compound; system; method; remark; result
the gas-phase dissociative ionization e⁻ + RuClBr3 → RuClBr2⁺ + Br + 2 e⁻; -; PBE0-D3(BJ)//ωB97X-D3(BJ); "not checked against measurements; a ground state's spin is unsure"; 0 K thermochemical threshold energy 11.18 eV
amorphous Ga2O3; "Ga atom (neighbours O at 1.87, 1.89, 1.92, 1.94 and 2.06 Å; nearest metal Ga at 2.89 Å; 4.52 Å from the defect) at an O vacancy (charge +1; the missing O was bonded to 2 Ga; nearest metals Ga at 1.9 Å, Ga at 2.9 Å, Ga at 3.1 Å, Ga at 3.4 Å and Ga at 3.5 Å)"; r²SCAN; "not checked against measurements; a learned potential made the glass; this method's Ga and In couplings were 30 to 70% too small in two measured radicals; the isotropic part lacks core polarization; this form is never the stable one in HSE06"; "⁶⁹Ga Fermi-contact hyperfine constant 37.2 MHz; ⁶⁹Ga principal HFCC (smallest in magnitude) 36.1 MHz; principal ⁶⁹Ga HFCC (middle in magnitude) 36.6 MHz; largest-magnitude ⁶⁹Ga A-tensor principal component 38.9 MHz"
amorphous Al2O3 surface with an OH density of 7.2 nm⁻²; "reaction [C2H3O2]* + Ru(EtCp)2 → EtCp* + [C2H3O2]Ru(EtCp)* (Ru(EtCp)2 = bis(ethylcyclopentadienyl)ruthenium) at a full inhibitor layer of acetic acid (bound by AcOH + OH* → C2H3O2* + H2O; 5.4 per nm²), 10 Pa gas pressure, 1.11 nm² cell"; transition-state theory on HSE06-D3(BJ)//r2SCAN+rVV10; "not checked against measurements; from a constrained structure, not a true saddle; one patch of a glass that a learned potential made; the reference layer relaxed to a lower form; the slab has a lower form; with estimated vibrations"; log10 of the reactive sticking coefficient at 250 °C -52.2
a-InGaZnO (In:Ga:Zn = 1:1:4); "O atom (bonded to 1 In and 3 Zn; 2.80 Å from the defect) at an O vacancy holding one H (charge +1; as H on metal; the missing O was bonded to 1 In and 3 Zn; nearest metals Zn at 1.7 Å, Zn at 1.9 Å, In at 2.2 Å, Zn at 2.5 Å and Ga at 3.6 Å)"; r²SCAN; "not checked against measurements; a learned potential made the glass; without the cell's charged background, about 0.2 eV higher per unit of positive charge; with the core hole its sign may differ"; "O 1s BE shift (initial state only) vs. mean O BE of the defect-free film 0.55 eV; initial-state O 1s core-level binding energy shift relative to the same atom in the defect-free structure 0.49 eV"
dissociative electron ionisation of an isolated BHF molecule giving neutral BH, F⁺ and 2 outgoing electrons; -; PBE0-D3(BJ)//ωB97X-D3(BJ); not checked against measurements; 0 K thermochemical threshold energy 23.99 eV
Al(acac)Cl2 adsorbed on Al/Ir-terminated IrAl(110); acac: acetylacetonate; r2SCAN+rVV10//rev-vdW-DF2; "the same calculation in rev-vdW-DF2 missed its lab check; some starts fell apart, so it may be short-lived"; "E_ads (negative if bound) -2.15 eV; formation energy w.r.t. Al(s) + CH4(g) + H2O(g) + HCl(g) + H2(g) -0.59 eV"
Cl elimination from adsorbed cyclo[CH(SiCl)CHCHCHCH] to adsorbed cyclo[CH(Si)CHCHCHCH] plus adsorbed Cl on the Si-terminated NiSi2(111) surface; -; rev-vdW-DF2; not checked against measurements; ΔrE for separately adsorbed species -0.05 eV
one nitrogen atom introduced into the amorphous WSi2 structure; one cell, ground-state site, nearby Si at 1.72, 1.74 and 1.76 Å; r²SCAN; a learned potential made the glass; "Bader atomic charge q(N) -2.30 e; approximate volume change per added N atom 7.4 Å³; maximum atomic displacement in the host (occurring for Si) 0.39 angstrom"
Al(111) with 3.6 I per nm² on its terrace; etch step *AlI2 + *I → AlI3(g) (the Al is an adatom, and takes I from the terrace), 1.10 nm² cell; rev-vdW-DF2//r2SCAN+rVV10; "not checked against measurements; another form of the site takes a further ligand with no barrier"; "reaction energy to the separated products 1.55 eV; surface reaction energy before product desorption -0.32 eV"
clean Si(001)-2×1; reaction SiHCl3(g) → SiCl3* + H* (dissociative adsorption) at the two atoms of one dimer (bare Ge and bare Ge), 2.36 nm² cell; rev-vdW-DF2//r2SCAN+rVV10; not checked against measurements; "adsorption energy before reaction (negative if bound) -0.45 eV; reaction energy relative to the separated reactants -1.57 eV"
SiPh(OMe)3 adsorbed on amorphous SiO2 with 2.1 OSiMe3 and 2.1 OH per nm²; molecular adsorption, coverage 0.69 nm⁻²; r2SCAN+rVV10; "distant slab atoms move, so it may depend on the cell's size; one small patch, and a learned potential made the glass; the surface is metastable, as it has a lower form"; "Bader net charge on the adsorbed molecule or its fragments 0.03 e; vacuum level shift upon adsorption -0.35 eV"
elementary step Al(CH3CH(CH2)CH3)2* + TaCl5* → Al(CH3CH(CH2)CH3)2Cl* + TaCl4* over Al3Ta(110) with Al termination; -; optB88-vdW//rev-vdW-DF2; "the same calculation in rev-vdW-DF2 missed its lab check; a lower minimum lies just before the saddle"; transition-state energy relative to the separately adsorbed reactants 0.08 eV